At the r²SCAN, for the best-conducting or the mean polarisation level, orthorhombic CuMg$_2$ [Fddd] shows a first plasmon energy E$_p$ (best-conducting or mean polarisation) of 11.33 eV.
According to r²SCAN+rVV10, for the best-conducting or the mean polarisation, PtAuTe4 [C2/m] (remark: above a zero of ε1 at 7.88 eV that is too damped to count) has a first plasmon energy E$_p$ (best-conducting or mean polarisation) of 18.10 eV.
At the r²SCAN, for the best-conducting or the mean polarisation level, NbWO4 [Cmmm] shows a first plasmon energy E$_p$ (best-conducting or mean polarisation) of 3.59 eV.
At the r²SCAN, for the best-conducting or the mean polarisation level, tetragonal YSiF [P4/nmm] (remark: above a zero of ε1 at 4.22 eV that is too damped to count) shows a first plasmon energy E$_p$ (best-conducting or mean polarisation) of 9.99 eV.
According to r²SCAN, for the best-conducting or the mean polarisation, monoclinic Cd$_2$B$_9$N$_9$ [P2/m] (wavelength: 633, thickness: 10) has a first plasmon energy E$_p$ (best-conducting or mean polarisation) of 2.69 eV.
According to r²SCAN, for the best-conducting or the mean polarisation, orthorhombic Ti$_9$Co$_2$MgI$_6$ [Pmm2] (wavelength: 555, thickness: 200) (remark: above a zero of ε1 at 0.27 eV that is too damped to count) has a first plasmon energy E$_p$ (best-conducting or mean polarisation) of 16.36 eV.
At the r²SCAN, for the best-conducting or the mean polarisation level, orthorhombic W$_7$Ti$_2$La$_4$O$_{27}$ [Cmmm] (wavelength: 633, thickness: 10) shows a first plasmon energy E$_p$ (best-conducting or mean polarisation) of 2.17 eV.
At the r²SCAN, for the best-conducting or the mean polarisation level, hexagonal Th$_4$Sm$_2$LaN$_7$ [P6$_3$/mmc] shows a first plasmon energy E$_p$ (best-conducting or mean polarisation) of 2.07 eV.
According to r²SCAN, for the best-conducting or the mean polarisation, CuS2 [Pnnm] has a first plasmon energy E$_p$ (best-conducting or mean polarisation) of 2.06 eV.
At the r²SCAN+rVV10, for the best-conducting or the mean polarisation level, Li4Pd2GeTe [P-4m2] (remark: above a zero of ε1 at 1.86 eV that is too damped to count) shows a first plasmon energy E$_p$ (best-conducting or mean polarisation) of 14.10 eV.
According to r²SCAN, for the best-conducting or the mean polarisation, tetragonal Ti$_3$Li$_2$O$_6$ [I4$_1$/amd] has a first plasmon energy E$_p$ (best-conducting or mean polarisation) of 2.03 eV.
At the r²SCAN, for the best-conducting or the mean polarisation level, trigonal BaC$_3$F [P$\bar{3}$m1] shows a first plasmon energy E$_p$ (best-conducting or mean polarisation) of 3.11 eV.
At the r²SCAN+rVV10, for the best-conducting or the mean polarisation level, cubic NdTe [Fm$\bar{3}$m] (remark: above a zero of ε1 at 2.11 eV that is too damped to count) shows a first plasmon energy E$_p$ (best-conducting or mean polarisation) of 10.35 eV.
According to r²SCAN, for the best-conducting or the mean polarisation, hexagonal Be$_2$Pd [P6$_3$/mmc] (remark: above a zero of ε1 at 4.37 eV that is too damped to count) has a first plasmon energy E$_p$ (best-conducting or mean polarisation) of 20.64 eV.
At the r²SCAN, for the best-conducting or the mean polarisation level, Sc3HfN4 [Pm-3m] shows a first plasmon energy E$_p$ (best-conducting or mean polarisation) of 1.88 eV.
At the r²SCAN+rVV10, for the best-conducting or the mean polarisation level, rhombohedral Bi$_7$Pb$_2$Se [R3m] (remark: above a zero of ε1 at 0.23 eV that is too damped to count) shows a first plasmon energy E$_p$ (best-conducting or mean polarisation) of 13.82 eV.